Within rev-vdW-DF2, Cl2 adsorbed on bare cubic TaN(100), distorted (coverage 0.65 per nm², reacted: split into 2 × Cl (on Ta), 1 Cl-Cl bond opened) (remark: the thin slab distorts; the surface is metastable, as it has a lower form) is found to have a closest bonding distance of adsorbate Cl to surface Ta of 2.36 Å.